We ran DFT-r2SCAN on the 189Os nuclear gamma resonance (NGR) spectrum of NdOs₄B₄ in P4₂/n and found that its Os Mössbauer isomer shift with respect to the ¹⁸⁹Ir source is -0.15 mm/s, its osmium nuclear quadrupole coupling e²Qq is 12.96 mm/s, its zz component of the Os electric-field-gradient tensor in its principal axis system is 18.2 ×10²¹ V/m² and its quadrupole asymmetry parameter for osmium is 0.64.

We ran DFT-r2SCAN on the 189Os Mössbauer spectrum of SmOs4B4 in P42/n and found that its Os Mössbauer isomer shift with respect to the ¹⁸⁹Ir source is -0.16 mm/s, its osmium nuclear quadrupole coupling e²Qq is 13.70 mm/s, its zz component of the Os electric-field-gradient tensor in its principal axis system is 19.2 ×10²¹ V/m² and its quadrupole asymmetry parameter for osmium is 0.54.